Compound & Space group & Functional & Electrons per atom (filled shells, Ba 5p) & Band centre from the Fermi level (filled shells, Ba 5p) [eV] & Electrons per atom (filled shells, Ni 3d) & Band centre from the Fermi level (filled shells, Ni 3d) [eV] & Electrons per atom (filled shells, Ga 4s) & Band centre from the Fermi level (filled shells, Ga 4s) [eV] \\
\hline
BaNi6Ga4 & P-6m2 & DFT-r2SCAN & 5.9 & -12.94 & 8.9 & -1.81 & 1.3 & -6.79 \\